crystal, space group, case, functional, lowest ω_opt(Γ) (< 0 if imaginary) [cm^-1]
CoInSi, P2₁/m, +2% isotropic strain within the (010) plane, PET-OMat-S (machine-learned potential), 96.04